| Formula | Symmetry | System | Method | Remark | Result |
|---|---|---|---|---|---|
| tetragonal KNa2VO4 | I-42m | mercury incorporated on the sodium sublattice, on 1 of 8 sublattice sites | r2SCAN | - | total spin moment per cell 1 μB; maximum local spin moment 0.256 μB |
| triclinic Cu3Nb2O8 | P-1 | chlorine incorporated on the oxygen sublattice (site 3 of 4), 12.5% Cl substitution | r2SCAN+rVV10 | not the ground state | total spin moment per cell 2 μB; maximum local spin moment 0.598 μB |
| Ag3In | C2/m | Sn substituting for In, 1 in 8 | r2SCAN | - | cell length a 5.907 Å; unit-cell edge length b 5.903 Å; lattice constant c 8.929 Å; average distance from the impurity site to the 12 nearest atoms 2.974 Å; volume change per atom 0.334 % |
| alpha-dicobalt silicide | - | tin incorporated on the cobalt sublattice (site 1 of 2), on 1 of 16 sublattice sites | LDA | - | density of states within about 0.4 eV of the Fermi energy 0.882 states/eV per atom; total spin moment per cell 0.013 μB; maximum local spin moment 0.003 μB |
| tetragonal YPd5Sn | P4/mmm | neutral palladium vacancy (12-fold site), pure-element reservoirs, 28-atom supercell | r2SCAN | - | defect formation enthalpy ΔHf 1.77 eV |
| Mn3Sb2 | R-3m | - | r2SCAN | - | density of states within about 0.2 eV of the Fermi energy 0.627 states/eV per atom; spin polarization near the Fermi level -41.18 %; maximum local spin moment 3.846 μB |
| orthorhombic ruthenium diboride | - | copper incorporated on the ruthenium sublattice, on 1 of 8 sublattice sites | MACE-MPA-0 (machine-learned potential) | - | substitution energy E_sub 2.55 eV |
| rhombohedral ordered In0.75Al0.25P | R-3m | - | r2SCAN+D4 | - | density of states within about 0.2 eV of the Fermi energy 0.441 states/eV per atom |